Calculations on Ca<sub>4</sub>YScTe<sub>6</sub> in C2/m with r2SCAN yield an avg. NN distance at the Te site (6 neighbors) of 3.120 Å.

Calculations on TaNb<sub>2</sub>Te<sub>6</sub>H<sub>3</sub> in Cm with r²SCAN+D3(BJ) yield an avg. NN distance at the Te site (6 neighbors) of 2.830 Å.

With r2SCAN, we obtain for Ag<sub>3</sub>BiTe<sub>4</sub> in C2/m an avg. NN distance at the Te site (6 neighbors) of 3.049 Å.

With r2SCAN, we obtain for Na<sub>2</sub>ScSbTe<sub>4</sub> in P2/m an avg. NN distance at the Te site (6 neighbors) of 3.130 Å.

With HSE06, we obtain for Na2AcLuTe4 in P2/m an avg. NN distance at the Te site (6 neighbors) of 3.244 Å.